| Formula | Space group | Functional | Result |
|---|---|---|---|
| Al1 As1 In2 N2 | P3m1 | GAM | volume per atom 19 A^3/atom |
| Cd1 Li2 Si1 Te4 | I-42m | DFT-PBEsol | elastic stiffness coefficient c33 35.06 GPa; elastic stiffness coefficient c44 9.32 GPa; Poisson's ratio from the Hill-averaged bulk and shear moduli 0.344; polycrystalline longitudinal elastic wave velocity v_l 3.053 km s⁻¹; v_t (polycrystal) 1.488 km s⁻¹; Debye temperature Θ_D from the average sound velocity 160.7 K |